crystal; symmetry; system; method; result
SrCeN2; R-3m; at 300 K; r2SCAN meta-GGA; "lattice thermal conductivity 6.4 W/m-K; lattice thermal conductivity without isotope scattering 6.5 W/m-K; lattice thermal conductivity of a polycrystal with 100 nm grains 4.8 W/m-K; lattice thermal diffusivity αL 3.0 mm²/s; isochoric heat capacity Cv 2.15 MJ/(m³ K); heat-capacity-weighted mean anharmonic linewidth relative to frequency (%) 3.5"
2H β-gallium selenide; -; -; r2SCAN+rVV10; "root mean square atomic displacement (Ga, ∥ c, 298 K) 0.116 Å; u_rms of Ga perpendicular to c at 298 K 0.102 Å; root mean square atomic displacement (Se, ∥ c, 298 K) 0.116 Å; u_rms of Se perpendicular to c at 298 K 0.096 Å"
monoclinic InAgTeSe; Cc; temperature: 300 K; r2SCAN+rVV10; "lattice thermal conductivity along the a axis 0.99 W/m-K; κL,b 0.84 W/m-K; LTC along the c-axis 1.1 W/m-K"
NdZnAsO; P4/nmm; electrons; r2SCAN with spin–orbit coupling; "(S²σ/τ)_max at T = 300 K 7.5 ×10¹⁰ W/(m K² s); (S²σ/τ)_max at T = 600 K 30 ×10¹⁰ W/(m K² s); (S²σ/τ)_max at T = 900 K 63 ×10¹⁰ W/(m K² s)"